Calculated properties

Ta₂VC₂Si (I4mm, No. 107)
functional: PET-MAD-S 1.6 (machine-learned potential)
compression modulus: 203 GPa

AuAgIn₃Sn (Pmm2, No. 25), under 1.5 GPa
functional: hybrid DFT (HSE06)
wavenumber of the lowest-lying optical phonon at the Brillouin zone centre (negative if imaginary): 49.89 cm^-1

Mg2CdO3 (P42/mmc)
functional: PBEsol+D3(BJ)
calculated minimum vertical band gap: 1.441 eV

BSiPN4 (R3)
functional: HSE06+BSE
binding energy E_b of the lowest-energy direct exciton: 1.016 eV
energy of the lowest optically active exciton: 5.096 eV
589 nm refractive index with excitonic contributions included: 1.986

Si₇C (Amm2, No. 38), applied [100]–[001] shear of +2.25%
functional: DFT-PBEsol
remark: without LO-TO splitting
ω_max(Γ): 628 cm^-1

LiCuAl₂Se₄ (I-42m, No. 121)
functional: DFT-PBEsol
Hill shear modulus: 23.11 GPa
VRH Young's modulus: 60.98 GPa
C11: 76.10 GPa
C12: 50.30 GPa
C13: 44.25 GPa

CaAuAs (P63mc)
functional: hybrid DFT (HSE06)
remark: doubtful: it includes the strain energy of another functional's geometry
E_f: -0.94 eV atom⁻¹

MgAu₂Sn (P4/mmm, No. 123)
functional: rSCAN
volume: 19.3 Å³/atom

ScPd₂Cu (P4/mmm, No. 123)
functional: PET-OMat-S (machine-learned potential)
remark: without LO-TO splitting
ω_max(Γ): 220 cm^-1

TlAgSe (P4/nmm)
functional: LDA (VWN)
remark: doubtful: the gap is so narrow that the bands may be inverted
electron band mass: 0.14 m_0

WPt (P4/nmm, No. 129)
functional: HSEsol
calculated band-gap energy: 0.00 eV

Hf₂VSe₄Te₂ (P3m1, No. 156)
functional: MGGAC
calculated band-gap energy: 0.00 eV

Ba₂NF (R-3m, No. 166), under 4 GPa
functional: DFT-PBEsol
remark: without LO-TO splitting
ω_max(Γ): 407 cm^-1

CrCuTe₄ (P2/m, No. 10), biaxially strained by +3% in the (100) plane
functional: DFT (r2SCAN)
wavenumber of the lowest-lying optical phonon at the Brillouin zone centre (negative if imaginary): 49.77 cm^-1

hexagonal palladium monotelluride, biaxially strained by -2.4% in the (10-10) plane
functional: PBEsol+DMFT
long-time d-shell moment in the paramagnet (maximum over sites): 0.029 Bohr magnetons
largest instantaneous d-electron local moment: 0.741 Bohr magnetons
effective mass enhancement: 1.030

YTiAg₄ (Cmmm, No. 65), in the YScAg₄ lattice
functional: optB88-vdW
magnetization M: 0.18 μB per atom